Simulation summary

compound  space group  system  method  result  measured
Fe-Ni compound Fe2Ni3  R-3m, rhombohedral  -  PBE  energy of formation 0.02 eV per atom  -
Ni  Fm-3m  (001) surface, 12.1 Å film  EAM (force field)  surface energy 1.57 J/m²  Ni (Fm-3m): mean surface energy 2.385 J/m² (high temperature, printed temperature unit doubtful)